Calculated properties

Formula, Space group, Case, Method, Remark, Result, measured
MnGa2O4, Fd-3m, -, MACE-MPA-0 (machine-learned potential), -, lowest optical phonon frequency at Γ (imaginary shown as negative) 119.4 cm-1, -
orthorhombic GaInNAs, "I2_12_12_1, #24", -, DFT-PBE, -, lowest optical phonon frequency at Γ (imaginary shown as negative) 76.65 cm-1, -
InGaSSe, P-6m2, at 2 GPa, MACE-MPA-0+D3(BJ) (machine-learned potential), -, lowest optical phonon frequency at Γ (imaginary shown as negative) 16.30 cm-1, -
tetragonal Rb2Ge2H5Br, "P4/mmm, #123", -, PET-MAD-S 1.6 (machine-learned potential), -, lowest optical phonon frequency at Γ (imaginary shown as negative) -1516 cm-1, -
ferroelectric NaNO2, -, -, DFT-PBEsol, -, lowest optical phonon frequency at Γ (imaginary shown as negative) 129.9 cm-1, -
tetragonal YPS4, "I-4, #82", -, DFT-PBE, -, lowest optical phonon frequency at Γ (imaginary shown as negative) 64.47 cm-1; average high-frequency dielectric constant 5.960; n∞ (orientational average) 2.441, -
cubic Cu2Mg, "Fd-3m, #227", -, DFT-PBEsol, -, lowest optical phonon frequency at Γ (imaginary shown as negative) 111.7 cm-1, -
hcp Sn, -, under 4.5 GPa pressure, BLYP, -, lowest optical phonon frequency at Γ (imaginary shown as negative) 14.86 cm-1, -
fluorite-type SrCl2, "Fm-3m, #225", "(001) in-plane biaxial strain of +2%, no out-of-plane cell relaxation", r2SCAN+D3(BJ)-ATM, -, lowest optical phonon frequency at Γ (imaginary shown as negative) 129.4 cm-1; average high-frequency dielectric constant 2.733; n∞ (orientational average) 1.653; Δn (ne − no) -0.004, "unstrained SrCl2 (Fm-3m): refractive index = 1.65 (at 589 nm); unstrained SrCl2 (fluorite, Fm-3m): electronic permittivity = 2.72 (low temperature)"
hcp Y, "P6_3/mmc, #194", under uniaxial strain of +1.5% in the [11-20] direction, PET-OMat-S (machine-learned potential), -, lowest optical phonon frequency at Γ (imaginary shown as negative) 78.55 cm-1, -
CsVBr3, P63/mmc, +3% biaxial strain in the (10-10) plane, DFT-PBEsol, not the ground state, lowest optical phonon frequency at Γ (imaginary shown as negative) 17.57 cm-1, -
orthorhombic Ga4NAs2Sb, "Pmm2, #25", -, DFT-PBEsol, -, lowest optical phonon frequency at Γ (imaginary shown as negative) 53.24 cm-1, -